[r²SCAN+rVV10] C2/m TaTe2(20-1) on C2/m In2Ge2O7(110): closest atomic contact across the interface = 3.01 angstrom, interfacial dipole = -0.789 eV
[r²SCAN+rVV10] NdSe(100)/SrAgP(10-10) stack: closest atomic contact across the interface = 2.49 angstrom, interfacial dipole = -0.360 eV
[r²SCAN+rVV10] Au(110)/RbErS2(10-14) stack, lattice match 3: closest atomic contact across the interface = 2.53 angstrom, interfacial dipole = 1.82 eV
[r²SCAN+rVV10] Fe3Si(111)/La2O2Se(0001) stack: closest atomic contact across the interface = 1.87 angstrom, interfacial dipole = 0.955 eV